P_W substitutional defect at the coincidence-site interface of tetragonal-phase WSi₂(110) and Ta-terminated WC-structured TaN(0001), solute coverage 1 atom per 0.71 nm², 4:9 coincidence cell, 0.2° rotation, TaN strained 3.1% and 2.3%
functional: DFT-r2SCAN
remark: not checked against measurements; an idealized interface, with no sites tried inside the TaN; the host has moments that may be an artifact; the conductor would break within itself first
E_seg at the TaN fracture surface vs. a bulk WSi₂ substitutional site (negative = bound): -7.15 eV